{"formula": "free-standing (001) slab of polar orthorhombic (Pca21) HfO₂ with 6 cation layers", "case": "polar axis c, 1×2 cell, with 2 × (OH⁻ added on the positive face and H⁺ added on the negative face), doped with 2 N for O and 1 O vacancy per 52 Å² cell, dopants in the middle layers", "xc": "r²SCAN+rVV10", "remark": "not checked against measurements; the doped film is only metastable", "mean N–cation coordination number": 3.5, "mean N–ligand bond length [Å]": 2.100, "⟨q_Bader⟩ of N [e]": -1.67, "min. N–N pair distance [Å]": 4.20, "minimum distance between N and the oxygen vacancy [Å]": 3.52, "average bond vector change in regions remote from the dopants [Å]": 0.06}